{"compound": "TiCo4Al3", "space_group": "I4/mmm", "method": "DFT-PBEsol", "density of states within about 0.2 eV of the Fermi level [states/eV per atom]": 0.640, "spin polarisation near the Fermi level [%]": 43.53, "largest spin moment on one atom [μB]": 0.266}
{"compound": "intermetallic Ni2AuCd", "space_group": "No. 123", "system": "+1% uniaxial strain along [100]", "method": "DFT-HSE06", "density of states within about 0.2 eV of the Fermi level [states/eV per atom]": 0.331, "mean Fermi velocity [10⁵ m/s]": 6.984, "energy relative to the unstrained cell [meV/atom]": 0.321, "uniaxial stress, positive in tension [GPa]": 0.590}
{"compound": "TiNbAs (titanium niobium arsenide)", "space_group": "No. 129", "method": "DFT-HSE06", "density of states within about 0.2 eV of the Fermi level [states/eV per atom]": 0.442}
{"compound": "NbSnSSe3", "space_group": "No. 156", "method": "SOGGA", "density of states within about 0.2 eV of the Fermi level [states/eV per atom]": 0.609}
{"compound": "L12 Mn3Pt", "space_group": "No. 221", "system": "-1.2% uniaxial strain along [110]", "method": "DFT-HSE06", "density of states within about 0.2 eV of the Fermi level [states/eV per atom]": 0.415, "spin polarisation near the Fermi level [%]": -35.72, "largest spin moment on one atom [μB]": 4.359, "energy relative to the unstrained cell [meV/atom]": 0.616, "uniaxial stress, positive in tension [GPa]": -1.052, "measured": "unstrained Mn3Pt (Cu3Au type, Pm-3m): ordered moment 3 μB (for Mn, 77 K, atomically ordered)"}
{"compound": "intermetallic Zn4Cu", "space_group": "No. 139", "system": "on the lattice of Pt4Cu", "method": "AM05", "density of states within about 0.2 eV of the Fermi level [states/eV per atom]": 0.292}
{"compound": "SbTe2", "space_group": "No. 12", "system": "on the lattice of AsTe2", "method": "DFT-PBEsol", "density of states within about 0.2 eV of the Fermi level [states/eV per atom]": 0.395}
{"compound": "Sc2Ni2Ge (scandium nickel germanide)", "space_group": "No. 71", "system": "+1% biaxial strain in the (010) plane", "method": "r²SCAN+rVV10", "density of states within about 0.2 eV of the Fermi level [states/eV per atom]": 0.668, "energy relative to the unstrained cell [meV/atom]": 2.209, "mean in-plane stress, positive in tension [GPa]": 2.266}
{"compound": "intermetallic Rh7Ga", "space_group": "No. 225", "system": "+1.6% uniaxial strain along [001]", "method": "DFT-HSE06", "density of states within about 0.2 eV of the Fermi level [states/eV per atom]": 0.808, "energy relative to the unstrained cell [meV/atom]": 2.680, "uniaxial stress, positive in tension [GPa]": 4.033}
{"compound": "TaWMo2N4 (tantalum tungsten molybdenum nitride)", "space_group": "No. 164", "system": "at 12 GPa", "method": "DFT-PBEsol", "density of states within about 0.2 eV of the Fermi level [states/eV per atom]": 0.318}
{"compound": "intermetallic Ca2La4CoNi3", "space_group": "No. 8", "system": "-1% biaxial strain in the (001) plane", "method": "DFT-HSE06", "density of states within about 0.2 eV of the Fermi level [states/eV per atom]": 0.667, "energy relative to the unstrained cell [meV/atom]": 1.466, "mean in-plane stress, positive in tension [GPa]": -0.876}
{"compound": "intermetallic TiIr", "space_group": "No. 65", "system": "+1.5% biaxial strain in the (001) plane, other dimensions held", "method": "DFT-PBEsol", "density of states within about 0.2 eV of the Fermi level [states/eV per atom]": 0.788, "mean Fermi velocity [10⁵ m/s]": 3.591, "energy relative to the unstrained cell [meV/atom]": 11.26, "mean in-plane stress, positive in tension [GPa]": 7.982}